Calculated properties

compound	symmetry	case	functional	specific surface energy [J/m2]
NSc3W (210)	Pm-3m	-	DFT-r2SCAN	1.27
NiAs-type PtSb	P63/mmc	(11-20) surface	DFT-r2SCAN	0.69
KTeTl (111)	Pnma	-	r2SCAN+rVV10	0.30
As2MgSi (110)	P-42c	-	DFT-r2SCAN	0.66
MgIn	I41/a	(310) surface	DFT-r2SCAN	0.55
HfSbTa2 (102)	P42/mmc	-	r2SCAN+rVV10	2.02
TeO2	P212121	(001) surface	r2SCAN+D4	0.55
AlO3Tl (10-10)	P63/mmc	-	DFT-r2SCAN	0.66